Crystal	System	Theory	Remark	Result
V_As near the In0.5Ga0.5As/InP(001) interface, with the In0.5Ga0.5As pseudomorphic	located in In0.5Ga0.5As, interface 1 at a distance of 0.8 Å	TASK	one site in one model; a metastable level in HSE06; the same calculation in HSE06 missed its lab check	thermodynamic charge-state transition energy (+1/0) from the valence band top of In0.5Ga0.5As 0.52 eV; thermodynamic charge-state transition energy (0/-1) from the valence band top of In0.5Ga0.5As 0.49 eV
an O vacancy with 2 N in place of 2 O beside it near the interface of Al2O3 on As-terminated In0.5Ga0.5As(001)	1.0 Å into the amorphous Al2O3 from interface 1, the upper As-terminated (001) face of In0.5Ga0.5As against Al2O3	HISS	one site in one model; one charge is only metastable; includes a wider rearrangement of the stack; its depth differs with its charge; the same calculation in HSE06 missed its lab check	thermodynamic charge-state transition energy (0/-1) from the valence band top of In0.5Ga0.5As 2.40 eV